DFT results

1. Ti2GeAs3 (P-4m2): r²SCAN calculated density 6.509 g/cm³, average nearest-neighbour interatomic distance 2.647 Å, unit-cell edge length a 3.577 Å, lattice parameter c 7.838 Å, average nearest-neighbor distance at the 9-coordinate Ti site 2.723 Å
2. VTiTaSi3 (Imm2): PBEsol calculated VBM–CBM gap 0.00 eV
3. InAlTeS2 (Cm): LDA (remark: doubtful: the gap is so narrow that the bands may be inverted) harmonic mean of the directional hole effective masses 0.520 m0
4. Y5ScSb6 (C2/m), (001) plane strained biaxially by +1.5%, remaining dimensions unchanged: r²SCAN average nearest-neighbour interatomic distance 3.073 Å, minimum first-shell coordination distance d_min of Sc 3.042 Å, maximum first-shell Sc–neighbour separation r_max 3.049 Å
5. ZnAs2 (Pna21): r²SCAN electron band mass 0.47 m0; vs experiment: ZnAs2 (monoclinic, P21/c): electron mass = 0.35 m_e
6. In2PdHg2Cl8 (C2/m): HSE06 calculated VBM–CBM gap 2.16 eV
7. AlB4P3As2 (R3m): GFN1-xTB (tight binding) lowest ω_opt(Γ) (< 0 if imaginary) 50.79 cm-1
8. beta-Mg2P2O7 (C2/m): HSE06+BSE optical reflectivity at a wavelength of 589 nm 6.961 %, refractive index n (λ = 589 nm) 1.717; vs experiment: Mg2P2O7 (P21/c): refractive index = 1.602
9. InGa6As7 (R3m): MACE-MPA-0 (machine-learned potential) second-order elastic constant C44 24.65 GPa, Poisson's ratio (Voigt–Reuss–Hill average) 0.293, Vickers hardness (empirical model) 4.295 GPa, aggregate compressional wave velocity VP 4.358 km s⁻¹, transverse wave speed cT in a polycrystalline solid 2.357 km s⁻¹, Debye temperature from elastic constants 269.6 K
10. LaZrPd6 (P4/mmm), uniaxial [100] strain of -0.75%: r2SCAN-L N(E) within ~0.2 eV of EF 0.185 states/eV per atom, strain-induced change in total energy 0.467 meV per atom, σ (uniaxial, tension positive) -1.104 GPa
11. FeRhNi2 (P4/mmm): r2SCAN+SOC N(E) within ~0.2 eV of EF 0.528 states/eV per atom, highest spin magnetic moment among all atomic sites 3.237 Bohr magnetons, magnitude of the largest atomic orbital magnetic moment 0.048 Bohr magnetons
12. Ge3Si3N8 (R3), uniaxial [0001] strain of +3%: LDA calculated lowest direct bandgap 2.974 eV